{"compound": "Rb3GdSi2O7", "space_group": "P6_3/mmc", "method": "HSE06", "calculated least direct gap [eV]": 5.27}
{"compound": "Ba2Ca2Bi2O", "space_group": "I4/mmm", "method": "HSE06", "calculated least direct gap [eV]": 0.86, "calculated band gap with spin-orbit coupling [eV]": 0.26, "calculated least direct gap with spin-orbit coupling [eV]": 0.26}
{"compound": "Tl2C2O4", "space_group": "P21/c", "method": "HSE06", "calculated least direct gap [eV]": 4.19, "calculated band gap with spin-orbit coupling [eV]": 3.98, "calculated least direct gap with spin-orbit coupling [eV]": 4.08}
{"compound": "Cs2Ga2TeS3", "space_group": "Cm", "method": "HSE06", "calculated least direct gap [eV]": 3.63, "calculated band gap with spin-orbit coupling [eV]": 3.21, "calculated least direct gap with spin-orbit coupling [eV]": 3.53}
{"compound": "vanadyl arsenate", "space_group": "Cc", "method": "r²SCAN", "calculated least direct gap [eV]": 2.35}
{"compound": "LiNbWO6", "space_group": "P-421m", "method": "HSE06", "calculated least direct gap [eV]": 3.96, "calculated band gap with spin-orbit coupling [eV]": 3.87, "calculated least direct gap with spin-orbit coupling [eV]": 3.96}
{"compound": "Tl2SeI2Br4", "space_group": "I4/m", "method": "HSE06", "calculated least direct gap [eV]": 2.28, "calculated band gap with spin-orbit coupling [eV]": 1.90, "calculated least direct gap with spin-orbit coupling [eV]": 2.08}
{"compound": "Rb3CuO2", "space_group": "P21/c", "method": "HSE06", "calculated least direct gap [eV]": 3.06, "calculated band gap with spin-orbit coupling [eV]": 3.05}
{"compound": "C14H14N4O4", "space_group": "P-1", "method": "HSE06", "calculated least direct gap [eV]": 3.18, "calculated band gap with spin-orbit coupling [eV]": 3.14}
{"compound": "ordered Cd0.5Zn0.5Te", "space_group": "Cm", "method": "GW (G0W0@r2SCAN)", "calculated least direct gap [eV]": 2.09, "quasiparticle weight at valence top": 0.78, "quasiparticle weight at conduction bottom": 0.80, "calculated band gap with spin-orbit coupling [eV]": 1.85, "calculated least direct gap with spin-orbit coupling [eV]": 1.85}
{"compound": "C12H14Cl2N2Zn", "space_group": "C2/c", "method": "HSE06", "calculated least direct gap [eV]": 5.06, "calculated band gap with spin-orbit coupling [eV]": 4.89}
{"compound": "BaAgIrF6", "space_group": "P312", "method": "r²SCAN", "calculated least direct gap [eV]": 2.42, "calculated band gap with spin-orbit coupling [eV]": 1.94}
{"compound": "Sr2ZnBiP", "space_group": "P2_1/m", "method": "HSE06", "calculated least direct gap [eV]": 0.84, "calculated band gap with spin-orbit coupling [eV]": 0.65, "calculated least direct gap with spin-orbit coupling [eV]": 0.67}
{"compound": "RbSr2SbO5", "space_group": "Immm", "method": "HSE06", "calculated least direct gap [eV]": 4.33, "calculated band gap with spin-orbit coupling [eV]": 4.25, "calculated least direct gap with spin-orbit coupling [eV]": 4.33}
{"compound": "Ag2In2TeSe3", "space_group": "C2", "method": "HSE06", "calculated least direct gap [eV]": 0.93, "calculated band gap with spin-orbit coupling [eV]": 0.82, "calculated least direct gap with spin-orbit coupling [eV]": 0.82}
{"compound": "Ba13Sn8Si6As22", "space_group": "I-42m", "method": "HSE06", "calculated least direct gap [eV]": 1.27, "calculated band gap with spin-orbit coupling [eV]": 1.15, "calculated least direct gap with spin-orbit coupling [eV]": 1.23}
{"compound": "C11H12N2O", "space_group": "P2_1", "method": "HSE06", "calculated least direct gap [eV]": 4.50, "calculated band gap with spin-orbit coupling [eV]": 4.50}
{"compound": "ReTeS", "space_group": "F-43m", "method": "HSE06", "calculated least direct gap [eV]": 1.16, "calculated band gap with spin-orbit coupling [eV]": 0.43, "calculated least direct gap with spin-orbit coupling [eV]": 0.85}
{"compound": "CsFeP2S7", "space_group": "C2", "method": "HSE06", "calculated least direct gap [eV]": 2.18}
{"compound": "CsRbGa3", "space_group": "I4/mmm", "method": "HSE06", "calculated least direct gap [eV]": 0.45, "calculated band gap with spin-orbit coupling [eV]": 0.25, "calculated least direct gap with spin-orbit coupling [eV]": 0.43}
{"compound": "MgV3O8", "space_group": "Cm", "method": "HSE06", "calculated least direct gap [eV]": 1.94}
{"compound": "LiTlTmCl5", "space_group": "C2/c", "method": "HSE06", "remark": "4f levels left out", "calculated least direct gap [eV]": 5.34, "calculated band gap with spin-orbit coupling [eV]": 5.05, "calculated least direct gap with spin-orbit coupling [eV]": 5.10}
{"compound": "MgAl2I8", "space_group": "C2/m", "method": "HSE06", "calculated least direct gap [eV]": 3.81, "calculated band gap with spin-orbit coupling [eV]": 3.47, "calculated least direct gap with spin-orbit coupling [eV]": 3.56}
{"compound": "lanthanum tantalate", "space_group": "C2/c", "method": "GW (G0W0@r2SCAN)", "calculated least direct gap [eV]": 6.41, "quasiparticle weight at valence top": 0.77, "quasiparticle weight at conduction bottom": 0.82, "calculated band gap with spin-orbit coupling [eV]": 6.24, "calculated least direct gap with spin-orbit coupling [eV]": 6.40}